Task: estimate the r²SCAN+rVV10 result for a free-standing (101) slab of tetragonal (P42/nmc) Hf0.5Zr0.5O2 with 6 cation layers (indexed on a 3.6 × 3.6 × 5.2 Å cell, Hf and Zr in alternate planes, with 2 H2O taken up on each face, doped with 1 La for Hf and 1 interstitial H per 45 Å² cell, dopants in the second cation layer at the face with the higher vacuum level before doping) (remark: not checked against measurements; sensitive to the arrangement of H).
Answer: doping-induced change in the vacuum-level step (face with the higher undoped vacuum level minus face with the lower) -0.35 eV

Q: What does r²SCAN on r²SCAN+rVV10 geometries give for a free-standing (010) film of 6 cation layers cut from polar orthorhombic (Pca21) HfO2 (polar axis c, 2×1 cell, bare, doped with 2 Y for Hf and 1 O vacancy per 53 Å² cell, dopants in the middle layers) (remark: not checked against measurements; includes the doped film's leaving its phase; its sign can depend on which middle layer the dopants took)?
A: The doping-induced change in the vacuum-level step (face with the higher undoped vacuum level minus face with the lower) is -0.38 eV.

Task: estimate the r²SCAN on r²SCAN+rVV10 geometries result for a free-standing (001) film of 6 cation layers cut from polar orthorhombic (Pca21) Hf0.5Zr0.5O2 (polar axis c, Hf and Zr in alternate planes, 1×2 cell, with 2 × (OH⁻ added on the positive face and H⁺ added on the negative face), doped with 2 Nd for Hf and 1 O vacancy per 53 Å² cell, dopants in the outermost cation layer at the polarization's negative face) (remark: not checked against measurements; sensitive to the arrangement of H).
Answer: doping-induced change in the vacuum level difference (positive polar surface minus negative polar surface) 0.39 eV

Q: What does r²SCAN+rVV10 give for an unsupported 6-cation-layer (111) slab cleaved from ferroelectric o-HfO2 (Pca21) (P along c, +P face capped with 1 OH⁻ and −P face with 1 H⁺, 2 La substituting Hf plus 1 O vacancy per 45 Å² cell, dopants at the film center) (remark: not checked against measurements; sensitive to the arrangement of H; its sign can depend on which middle layer the dopants took)?
A: The doping-induced change in the vacuum level difference (positive polar surface minus negative polar surface) is -0.02 eV.